Task: estimate the BLYP result for the (110) surface of CrAs2 in Cmc21 (8.8 Å film) (remark: doubtful: it includes the strain energy of another functional's geometry).
Answer: surface energy per unit area 0.6 J m⁻²

Task: estimate the DFT-PBEsol result for a neutral iodine vacancy defect ($\mathrm{v_{I}}$) in NbRb$_2$Br$_4$I$_2$ in I4/mmm, no. 139 (36 atoms per supercell, pure elements as reference) (remark: doubtful: a missing or small moment may come from starting with too little spin, or none).
Answer: E$_f$ 2.0 eV